Calculated properties

r2SCAN meta-GGA run on orthorhombic Ga4AuSr (space group Cmcm) finished: field gradient Vzz (Au) = 3.17 ×10²¹ V/m², field gradient's asymmetry (Au) = 0.15
GW (G0W0@HSE06) run on orthorhombic SnZnCu2Se2S2 (space group Fmm2) finished: computed least direct gap = 1.14 eV, computed band gap with spin-orbit coupling = 1.14 eV, computed least direct gap with spin-orbit coupling = 1.14 eV